First-principles data

orthorhombic Ir3Mg [Cmmm], fixed Ir3Zn cell by LDA (VWN) → theoretical band gap 0.00 eV
hexagonal CaCdAsH [P6_3mc] by PBEsol (remark: doubtful) → static dielectric constant 16.5